DFT results

Within PBE+U, Li2CdMnF7 (space group No. 74) is found to have a unit cell dimension a of 7.729 Å, a b-axis lattice constant of 10.52 Å and a unit-cell edge length c of 7.384 Å.

Within GGA-PBEsol, TaTiN2 (space group No. 174) (biaxially strained by -0.75% in the (0001) plane) is found to have a unit cell dimension a of 5.074 Å, a unit-cell edge length c of 5.692 Å, a D_calc of 10.08 g cm⁻³, a mean NN distance of 2.046 Å, a d_min(Ti–first shell) of 2.097 Å and a longest Ti bond length in the first coordination shell of 2.112 Å.

Within r2SCAN+rVV10, In3B4N7 (space group Cm) (at 2 GPa) is found to have a unit cell dimension a of 7.780 Å, a b-axis lattice constant of 6.148 Å, a unit-cell edge length c of 7.745 Å, a D_calc of 5.005 g cm⁻³, a mean NN distance of 1.570 Å and an average In-site bond length (3 nearest neighbors) of 1.977 Å.

HfNb4C5 (space group No. 166) (biaxially strained by +2.4% in the (0001) plane) was studied in GGA-PBE, where its unit cell dimension a equals 3.270 Å, its unit-cell edge length c equals 38.47 Å, its D_calc equals 8.533 g cm⁻³, its mean NN distance equals 2.273 Å, its d_min(Nb–first shell) equals 2.254 Å and its longest Nb bond length in the first coordination shell equals 2.293 Å.

Within GGA-PBEsol, SiGe (space group R-3m) (+1% biaxial strain in the (0001) plane) is found to have a unit cell dimension a of 3.972 Å, a unit-cell edge length c of 19.14 Å, a D_calc of 3.837 g cm⁻³, a mean NN distance of 2.386 Å, a d_min(Ge–first shell) of 2.423 Å and a longest Ge bond length in the first coordination shell of 2.466 Å.

Si2GeN4 (space group No. 11) was studied in GGA-PBE, where its unit cell dimension a equals 7.793 Å, its b-axis lattice constant equals 2.985 Å, its unit-cell edge length c equals 7.824 Å, its D_calc equals 3.881 g cm⁻³, its mean NN distance equals 1.758 Å and its angle between the a and c axes of the conventional cell equals 119.7 °.

Within GGA-PBE, MgFeO2 (space group No. 166) ([1-100] axis strained uniaxially by +3%) is found to have a unit cell dimension a of 3.051 Å, a unit-cell edge length c of 15.06 Å, a D_calc of 4.691 g cm⁻³, a mean NN distance of 2.118 Å, a d_min(Mg–first shell) of 2.097 Å and a longest Mg bond length in the first coordination shell of 2.143 Å.

Within GGA-PBEsol, γ-Ni is found to have a unit cell dimension a of 3.462 Å and an average Ni-site bond length (12 nearest neighbors) of 2.448 Å. Measurements on Ni (Fm-3m) find a = 3.52 Å (fcc, 298 K).

Within GGA-PBEsol, Hf2ZrTi3N6 (space group No. 8) (biaxially strained by +1% in the (001) plane) is found to have a unit cell dimension a of 13.64 Å, a b-axis lattice constant of 3.135 Å, a unit-cell edge length c of 6.161 Å, a D_calc of 8.764 g cm⁻³, a mean NN distance of 2.136 Å and a d_min(Ti–first shell) of 2.062 Å.

Within DFT-LDA, LuBiTi2O6 (space group No. 123) (pressure: 6 GPa) is found to have a unit cell dimension a of 3.782 Å, a unit-cell edge length c of 7.744 Å, a D_calc of 8.628 g cm⁻³, a mean NN distance of 2.041 Å, a d_min(O–first shell) of 1.872 Å and a longest O bond length in the first coordination shell of 2.000 Å.

Within GGA-PBE, In3Ga3N4As2 (space group P3m1) is found to have a unit cell dimension a of 3.671 Å, a unit-cell edge length c of 18.16 Å, a D_calc of 5.951 g cm⁻³, a mean NN distance of 2.195 Å, a d_min(As–first shell) of 2.366 Å and a longest As bond length in the first coordination shell of 2.523 Å.

Within GGA-PBE, Li3MnGe4 (space group P-1) is found to have a unit cell dimension a of 5.189 Å, a b-axis lattice constant of 7.022 Å and a unit-cell edge length c of 8.152 Å.

Within GGA-PBEsol, CdHgS2 (space group P-4m2) (-2% uniaxial strain along [110]) is found to have a unit cell dimension a of 4.127 Å, a unit-cell edge length c of 5.894 Å, a D_calc of 6.242 g cm⁻³, a mean NN distance of 2.530 Å, a d_min(Cd–first shell) of 2.525 Å and a longest Cd bond length in the first coordination shell of 2.525 Å.

Within r²SCAN, Nb2O5 (space group No. 59) (biaxially strained by +0.75% in the (010) plane) is found to have a unit cell dimension a of 3.850 Å, a b-axis lattice constant of 12.85 Å, a unit-cell edge length c of 3.999 Å, a D_calc of 4.462 g cm⁻³, a mean NN distance of 1.858 Å and a d_min(O–first shell) of 1.775 Å. Experiment gives unstrained Nb2O5 (phase not stated) a density of 4.55 g/cm³.

Within GGA-PBE, cubic SrZrO3 is found to have a unit cell dimension a of 4.175 Å, a D_calc of 5.176 g cm⁻³, a mean NN distance of 2.260 Å and a shortest Zr–X distance (X any atom) of 2.087 Å. In experiments on it, a = 4.154 Å (cubic perovskite, high-temperature phase, stable above 1360 K) and the density is 5.48 g/cm³ (cubic, theoretical density).

Within GGA-PBE, ordered CeCl1.5Br1.5 (space group No. 6) ([010] axis strained uniaxially by -3.6%) is found to have a unit cell dimension a of 7.859 Å, a b-axis lattice constant of 4.156 Å, a unit-cell edge length c of 8.177 Å, a D_calc of 4.426 g cm⁻³, a mean NN distance of 2.922 Å and a d_min(Cl–first shell) of 2.854 Å.